Q: What does EAM (force field) give for a (110) slab of AuPt in P4/mmm (7.9 Å thick layer)?
A: The surface energy is 0.8 J/m2.

Task: estimate the PBE+D3(BJ) result for BiSbSeTe2 in R3m.
Answer: lattice constant a 4.255 Å, lattice constant c 29.28 Å, density 7.213 g/cm³, mean distance to the nearest neighbour 2.992 Å and mean spacing of the layers 9.761 Å

Q: What does DFT-PBEsol give for Zn substituting for Mg in MgCdTe2 in R3m (under -2% of biaxial strain in the (0001) plane ({111} on the underlying cubic axes), 1 in 7)?
A: The substitution energy is 0.9 eV.

Task: estimate the PW91 result for Au substituting for Cd in CdIn2Se4 in P-42m (1 in 4).
Answer: calculated widest gap near the Fermi level 0.598 eV and calculated gap between filled and empty levels 0.000 eV
In the lab, undoped CdIn2Se4 (α, P-42m) shows a band gap of 1.55 eV (indirect, photoconductivity).

Task: estimate the DFT-PBEsol result for Al$_2$InP$_3$ in P3m1 (biaxially strained by -2.4% in the (0001) plane ({111} in cubic notation)).
Answer: lattice constant a 3.866 Å and lattice constant c 9.855 Å

Q: What does PET-OMat-S (machine-learned potential) give for the (0001) surface of CoCu2 in P-3m1 (6.3 Å film)?
A: The surface energy is 1.5 J/m2.

Task: estimate the MACE-MPA-0 (machine-learned potential) result for CaGaSi$_3$ in Fmm2 (remark: doubtful: it relaxed to a cell whose proportions differ from the given one's by over 8%).
Answer: shear modulus (Hill average) 12.17 GPa, Young's modulus (Hill average) 34.01 GPa, highest zone-centre vibration of the computed cell 277.7 cm⁻¹, energy of mixing from CaGa4 and CaSi4 in the C2/m structure 33.39 meV/atom, Poisson's ratio (Hill average) 0.397 and longitudinal speed of sound in a polycrystal 4.624 km/s

Q: What does DFT-PBEsol give for a (0001) slab of corundum-type Ga$_2$O$_3$ (6.7 Å thick layer)?
A: The surface energy is 1.0 J/m2.

Q: What does MACE-MPA-0 (machine-learned potential) give for As$_2$CdHfO$_8$ in I$\bar{4}$m2?
A: The shear modulus (Hill average) is 49.22 GPa, the Young's modulus (Hill average) is 131.6 GPa, the elastic constant C11 is 204.4 GPa, the elastic constant C12 is 52.02 GPa, the elastic constant C13 is 109.1 GPa and the elastic constant C33 is 336.6 GPa.

Q: What does PW91 give for a (001) slab of rocksalt PbSe (18.3 Å thick layer)?
A: The electron affinity is 3.7 eV.
Experimentally, PbSe (Fm-3m) has an electron affinity of 4.2 eV.

Q: What does DFT-PBEsol give for a neutral missing O atom (VO) (site 2 of 5) in K$_2$NbO$_6$Ta in Pm (calculated in a cell of 30 atoms) (remark: doubtful)?
A: The net spin moment of the cell is 0.440 μB and the largest spin moment on one atom is 0.078 μB.

Task: estimate the DFT-PBEsol result for a (001) slab of Co$_3$Ni$_2$ in C2/m (7.7 Å thick layer).
Answer: magnetic moment 1.3 μB/atom

Task: estimate the DFT (r2SCAN) result for a 2D slab of AlGa$_5$S$_3$Se$_3$ (remark: doubtful).
Answer: ionization potential 5.8 eV

Task: estimate the AM05 result for a N substitutional on C (NC) in tetragonal C$_2$La in I4/mmm (on 1 of 16 sublattice sites) (remark: doubtful: it includes the strain energy of another functional's geometry).
Answer: substitution energy -2.0 eV

Q: What does hybrid DFT (HSE06) give for a (10$\bar{1}$0) slab of Pb$_2$SeSnTe$_2$ in P$\bar{3}$m1 (7.7 Å thick layer)?
A: The calculated band gap is 1.0 eV.

Q: What does r²SCAN+rVV10 give for MoS$_4$Se$_2$W$_2$ in Cm (remark: doubtful: it includes the strain energy of another functional's geometry)?
A: The formation energy is -0.9 eV/atom.